DFT results

Q: What does HSE give for cubic Cr3Al2C in P4132, no. 213?
A: The density is 4.79 g/cm³ and the energy above competing phases is 192 meV/atom.

Task: estimate the r2SCAN+rVV10 result for trigonal NaCaAlTeO6 in P312, no. 149.
Answer: density 4.51 g/cm³, energy above competing phases 66 meV/atom and cohesive energy 5.00 eV/atom